{"compound": "monoclinic Ge4SiSn5", "space_group": "Cm", "system": "uniaxial strain ε = +3% along [010]", "method": "r2SCAN", "DOS within ~0.2 eV of EF [states/eV per atom]": 0.048, "strain energy [meV atom⁻¹]": 6.649, "applied uniaxial stress (σ > 0 for tension) [GPa]": 2.515}
{"compound": "NbW", "space_group": "Cmme", "method": "optB88-vdW", "DOS within ~0.2 eV of EF [states/eV per atom]": 0.627}
{"compound": "rock-salt titanium nitride", "measured": "shear modulus 173 GPa (Brillouin scattering), Young's modulus 450 GPa (298 K), C11 625 GPa (cubic), C12 171 GPa (cubic)", "method": "PBE", "DOS within ~0.2 eV of EF [states/eV per atom]": 0.409, "⟨vF⟩ [10⁵ m/s]": 7.222, "arithmetic mean of the Voigt and Reuss shear moduli [GPa]": 186.3, "polycrystalline Young's modulus (Hill) [GPa]": 456.2, "stiffness matrix element C11 [GPa]": 573.6, "stiffness matrix element C12 [GPa]": 127.3}
{"compound": "monoclinic Mo3N4Ta", "space_group": "P2/m", "system": "+2.25% strain along [001], no Poisson relaxation", "method": "r2SCAN", "DOS within ~0.2 eV of EF [states/eV per atom]": 0.490, "strain energy [meV atom⁻¹]": 12.26, "applied uniaxial stress (σ > 0 for tension) [GPa]": 16.95}
{"compound": "orthorhombic GePt2Si", "space_group": "Pmm2", "system": "in the unit cell of Ni2GeSi", "method": "WC", "DOS within ~0.2 eV of EF [states/eV per atom]": 0.394, "⟨vF⟩ [10⁵ m/s]": 6.784}
{"compound": "orthorhombic AsGaIn2Y2", "space_group": "Amm2", "system": "external pressure of 0.5 GPa", "method": "LDA", "DOS within ~0.2 eV of EF [states/eV per atom]": 0.369}
{"compound": "orthorhombic CuMgZn", "space_group": "Imma", "method": "PW91", "DOS within ~0.2 eV of EF [states/eV per atom]": 0.231}
{"compound": "orthorhombic HfPtSi2", "space_group": "Pmn21", "system": "under biaxial strain of +3% in the (100) plane", "method": "RPBE", "DOS within ~0.2 eV of EF [states/eV per atom]": 0.276}
{"compound": "AuAgPb3", "space_group": "C2", "system": "-4.5% uniaxial strain along [001], other dimensions held", "method": "r2SCAN", "DOS within ~0.2 eV of EF [states/eV per atom]": 0.391, "applied uniaxial stress (σ > 0 for tension) [GPa]": -2.699}
{"compound": "antiperovskite Lu3InN", "space_group": "Pm-3m", "method": "WC", "DOS within ~0.2 eV of EF [states/eV per atom]": 0.365}
{"compound": "trigonal CGe5Si2", "space_group": "P3m1", "method": "PBEsol", "DOS within ~0.2 eV of EF [states/eV per atom]": 0.087}
{"compound": "HfNb2TiC4", "space_group": "C2/m", "method": "r2SCAN+rVV10", "DOS within ~0.2 eV of EF [states/eV per atom]": 0.308}